First-principles data

compound, system, theory, remark, energy relative to AbbA BaC stacking [meV per unit cell], interlayer spacing between the facing atomic planes [Å]
a bilayer of SnSSe (S-Sn-Se from the bottom) on GaSe in AbbA CbA stacking, "sites lettered from the bottom, anions in capitals, strained to a common lattice", optB86b-vdW, not checked against measurements; sensitive to the choice of valence shells, -9.28, 2.990